crystal, system, method, remark, smallest bond length d(Xe–F) [Å], Xe-F bond length (max) [Å], z − z(top heavy atom of the adsorbate-free surface) [Å]
pristine monoclinic ZrO2(-111), "Xe atom (bonded to 2 F) of intact adsorbed XeF2, 0.75 nm⁻² coverage", r2SCAN+rVV10, "at best metastable, as a reacted form is lower", 1.96, 2.09, 2.1